Mg2Y3Ga (space group P-3m1, No. 164) was studied in HSE06, where its formation energy equals -0.33 eV per atom.
Co4AgCu (space group Amm2, No. 38) was studied in PBEsol+DMFT, where its largest lasting moment of a d shell in the paramagnet equals 1.209 μB, its largest instantaneous moment of a d shell equals 1.729 μB and its mass enhancement of the quasiparticles equals 3.401.